Calculated properties

In the lab, Sr3Ga2P4 (C2/c) shows a density of 3.931 g/cm³ (monoclinic, single crystal, 200 K, X-ray density). At the DFT (r2SCAN) level, monoclinic Sr3Ga2P4 in C2/c shows a density of 3.89 g/cm³, an energy above competing phases of -14 meV/atom and a cohesive energy of 3.79 eV/atom.
At the r²SCAN+rVV10 level, SrWN3 in P1 shows a density of 7.34 g/cm³, an energy above competing phases of 56 meV/atom and a cohesive energy of 5.81 eV/atom.
According to DFT (r2SCAN), tetragonal ScIn3S6 in I4_1/amd has a density of 4.07 g/cm³, an energy above competing phases of 24 meV/atom and a cohesive energy of 4.00 eV/atom.
When BaS3 (P-421m) is measured, the density is 3.94 g/cm³. According to r²SCAN+rVV10, tetragonal barium trisulfide in P-42_1m has a density of 3.94 g/cm³, an energy above competing phases of -53 meV/atom and a cohesive energy of 4.17 eV/atom.
According to hybrid DFT (HSE06), triclinic La8Ga7SbO24 in P-1 has a density of 7.07 g/cm³ and an energy above competing phases of 88 meV/atom.
According to r²SCAN+rVV10, rhombohedral Rb4SrI6 in R-3c has a density of 3.90 g/cm³, an energy above competing phases of 1 meV/atom and a cohesive energy of 3.05 eV/atom.
At the DFT (r2SCAN) level, orthorhombic Ti2Si3 in Pmmn shows a density of 4.14 g/cm³, an energy above competing phases of 7 meV/atom, a cohesive energy of 5.31 eV/atom and a states at Fermi level of 0.37 per eV per atom.
According to DFT (r2SCAN), tetragonal Ru2SiB2 in I4/mmm has a density of 8.10 g/cm³, an energy above competing phases of -7 meV/atom, a cohesive energy of 6.39 eV/atom and a states at Fermi level of 0.17 per eV per atom.
According to DFT (r2SCAN), NaRh2O4 in Pnma has a density of 6.64 g/cm³, an energy above competing phases of -27 meV/atom, a cohesive energy of 4.53 eV/atom and a states at Fermi level of 0.16 per eV per atom.
According to r²SCAN+U, monoclinic NiTeO4 in P2_1/c has a density of 6.29 g/cm³ and an energy above competing phases of -55 meV/atom.
At the DFT (r2SCAN) level, BaB4Se7 in Pmn21 shows a density of 5.10 g/cm³, an energy above competing phases of 21 meV/atom and a cohesive energy of 4.28 eV/atom.
At the DFT (r2SCAN) level, monoclinic Au7CdAl2 in P2_1 shows a density of 14.37 g/cm³, an energy above competing phases of 46 meV/atom, a cohesive energy of 3.43 eV/atom and a states at Fermi level of 0.23 per eV per atom.